DFT results

According to r2SCAN molecular dynamics, one impact of a neutral 50 eV Ar atom on clean Si(100) (p(2×2), buckled dimers) (incident along the normal, aimed at a point 0.1 Å from the highest Si atom, on a line that passes 0.10 Å from Si at the top and 1.82 Å from Si 1.4 Å below the top, slab at 0 K, depths below the host's highest atom, negative above it) (remark: one trajectory, not a mean) has a net potential-energy increase ΔEp after 0.8 fs of 0.02 eV, a net potential-energy increase ΔEp after 5 fs of 0.19 eV, a net potential-energy increase ΔEp after 9.2 fs of 1.11 eV, a net potential-energy increase ΔEp after 13.5 fs of 3.87 eV, a net potential-energy increase ΔEp after 18.1 fs of 18.43 eV and a net potential-energy increase ΔEp after 19.2 fs of 20.04 eV. According to r2SCAN molecular dynamics, one impact of a neutral 6.8 eV Xe atom on bare Pt(111) surface (incident at 30° from the normal, on a line that passes 1.38 Å from Pt at the top and 1.86 Å from Pt at the top, slab at 0 K, depths below the host's highest atom, negative above it) (remark: one trajectory, not a mean) has a net potential-energy increase ΔEp after 122.8 fs of 2.16 eV, a net potential-energy increase ΔEp after 152.8 fs of 2.35 eV, a net potential-energy increase ΔEp after 211.7 fs of 2.11 eV, a net potential-energy increase ΔEp after 240.4 fs of 1.99 eV, a net potential-energy increase ΔEp after 269.2 fs of 1.90 eV and a net potential-energy increase ΔEp after 327 fs of 1.21 eV. According to r2SCAN molecular dynamics, one impact of a neutral 8 eV He atom on bare W(100) surface (incident along the normal, on a line that passes 0.90 Å from W at the top and 1.31 Å from W 1.5 Å below the top, slab at 0 K, depths below the host's highest atom, negative above it) (remark: one trajectory, not a mean) has a net potential-energy increase ΔEp after 0.7 fs of 0.04 eV, a net potential-energy increase ΔEp after 4 fs of 0.14 eV, a net potential-energy increase ΔEp after 7.3 fs of 0.38 eV, a net potential-energy increase ΔEp after 10.8 fs of 1.34 eV, a net potential-energy increase ΔEp after 14.7 fs of 5.79 eV and a net potential-energy increase ΔEp after 15.5 fs of 5.42 eV. At the r2SCAN molecular dynamics level, the recoil ejection of H from the surface of a-SiO2 (free OH areal density 1.4 nm⁻²) (kick along the outward normal to the H atom, which has 1 H-O bond to the surface and is outermost, 1.45 nm² cell at 0 K, one trajectory after a recoil of 7.391 eV) (remark: a learned potential made the glass) shows a net potential-energy increase ΔEp after 1.45 fs of 0.68 eV, a net potential-energy increase ΔEp after 3.06 fs of 2.56 eV, a net potential-energy increase ΔEp after 5.01 fs of 4.17 eV, a net potential-energy increase ΔEp after 8.22 fs of 4.99 eV and a net potential-energy increase ΔEp after 13.77 fs of 5.40 eV. According to r2SCAN molecular dynamics, one impact of a neutral 50 eV Ar atom on adsorbate-free monoclinic HfO2(-111) (incident along the normal, aimed at a point 0.1 Å from the middle of the widest gap between the top atoms, on a line that passes 0.30 Å from O 2.0 Å below the top and 1.78 Å from Hf 1.5 Å below the top, slab at 0 K, depths below the host's highest atom, negative above it) (remark: one trajectory, not a mean) has a net potential-energy increase ΔEp after 0.8 fs of -0.04 eV, a net potential-energy increase ΔEp after 5 fs of 0.00 eV, a net potential-energy increase ΔEp after 9.2 fs of 0.38 eV, a net potential-energy increase ΔEp after 13.4 fs of 1.75 eV, a net potential-energy increase ΔEp after 17.7 fs of 6.05 eV and a net potential-energy increase ΔEp after 22.5 fs of 17.59 eV.